Simulation summary

silver (Ag) in Fm-3m, Ag-site Ar impurity at the edge dislocation (b = 1/2⟨110⟩), slip vector 1/2⟨110⟩ on (111), line sense along ⟨112⟩, one defect per 9.9 Å of dislocation length / DFT (PBEsol) / shortest interatomic distance to Ar in the bulk crystal: 2.95 Å / Löwdin partial charge of Ar in bulk material: 0.13 e